Calculated properties

BiSb$_3$S$_2$Se$_2$Te$_2$ in Pm, No. 6, under uniaxial strain of -3.6% in the [100] direction, other dimensions fixed / Hartree-Fock / calculated smallest direct gap 4.689 eV
CdPb2ZnO4 in Imm2, at 2.5 GPa / HSE06 / mean electron effective mass 0.26 electron masses